Calculated properties

* gas-phase reaction Cr(CO)5(PMe3) → Cr(CO)5 + PMe3: a collision-limit estimate on ωB97M-V//PBE0-D3(BJ) (remark: not checked against measurements) log10 of the upper-bound first-order rate constant (s⁻¹) in the high-pressure limit at 200 °C -3.0, log10 of the upper-bound first-order rate constant (s⁻¹) in the high-pressure limit at 300 °C 0.7, log10 of the upper-bound first-order rate constant (s⁻¹) in the high-pressure limit at 400 °C 3.3
* gas-phase reaction IrCp(C2Me2)(CO) → IrCp(C2Me2) + CO, C2Me2: 2-butyne: a collision-limit estimate on ωB97M-V//PBE0-D3(BJ) (remark: not checked against measurements) log10 of the upper-bound first-order rate constant (s⁻¹) in the high-pressure limit at 200 °C 7.8, log10 of the upper-bound first-order rate constant (s⁻¹) in the high-pressure limit at 300 °C 9.5, log10 of the upper-bound first-order rate constant (s⁻¹) in the high-pressure limit at 400 °C 10.8
* gas-phase reaction GeCl3(NEt2) → GeCl2(NEt2) + Cl: a collision-limit estimate on CCSD(T)//PBE0-D3(BJ) (remark: not checked against measurements) log10 of the upper-bound first-order rate constant (s⁻¹) in the high-pressure limit at 200 °C -23.5, log10 of the upper-bound first-order rate constant (s⁻¹) in the high-pressure limit at 300 °C -16.4, log10 of the upper-bound first-order rate constant (s⁻¹) in the high-pressure limit at 400 °C -11.4
* gas-phase reaction Ru(CO)4(CNMe) → Ru(CO)4 + CNMe, CNMe: methyl isocyanide: a collision-limit estimate on ωB97M-V//PBE0-D3(BJ) (remark: not checked against measurements) log10 of the upper-bound first-order rate constant (s⁻¹) in the high-pressure limit at 200 °C 1.2, log10 of the upper-bound first-order rate constant (s⁻¹) in the high-pressure limit at 300 °C 4.1, log10 of the upper-bound first-order rate constant (s⁻¹) in the high-pressure limit at 400 °C 6.2
* the gas-phase reaction [Mg(NMe2)2]2 → 2 Mg(NMe2)2: a collision-limit estimate on r2SCAN-D4//PBE0-D3(BJ) (remark: not checked against measurements) log10 of the upper-bound first-order rate constant (s⁻¹) in the high-pressure limit at 200 °C -9.0, log10 of the upper-bound first-order rate constant (s⁻¹) in the high-pressure limit at 300 °C -4.1, log10 of the upper-bound first-order rate constant (s⁻¹) in the high-pressure limit at 400 °C -0.6
* gas-phase reaction GeCl3(NCO) → GeCl3 + NCO: a collision-limit estimate on ωB97M(2)//PBE0-D3(BJ) (remark: not checked against measurements) log10 of the upper-bound first-order rate constant (s⁻¹) in the high-pressure limit at 200 °C -24.8, log10 of the upper-bound first-order rate constant (s⁻¹) in the high-pressure limit at 300 °C -17.2, log10 of the upper-bound first-order rate constant (s⁻¹) in the high-pressure limit at 400 °C -11.9
* gas-phase reaction GeCl3(NEt2) → GeCl3 + NEt2: a collision-limit estimate on CCSD(T)//PBE0-D3(BJ) (remark: not checked against measurements) log10 of the upper-bound first-order rate constant (s⁻¹) in the high-pressure limit at 200 °C -14.7, log10 of the upper-bound first-order rate constant (s⁻¹) in the high-pressure limit at 300 °C -8.7, log10 of the upper-bound first-order rate constant (s⁻¹) in the high-pressure limit at 400 °C -4.5
* gas-phase reaction Zr(iPr)4 → Zr(iPr)3 + iPr: a collision-limit estimate on ωB97M(2)//PBE0-D3(BJ) (remark: not checked against measurements) log10 of the upper-bound first-order rate constant (s⁻¹) in the high-pressure limit at 200 °C -10.8, log10 of the upper-bound first-order rate constant (s⁻¹) in the high-pressure limit at 300 °C -5.5, log10 of the upper-bound first-order rate constant (s⁻¹) in the high-pressure limit at 400 °C -1.8